Computed values

formula & space group & case & functional & calculated widest DOS gap near the Fermi level EF [eV] & calculated gap between the highest occupied and lowest unoccupied levels [eV] \\
\hline
Ca2Ta2O7 & Fd-3m & Bi substituting for Ca, 1 in 8 & hybrid DFT (HSE06) & 3.264 & 0.000 \\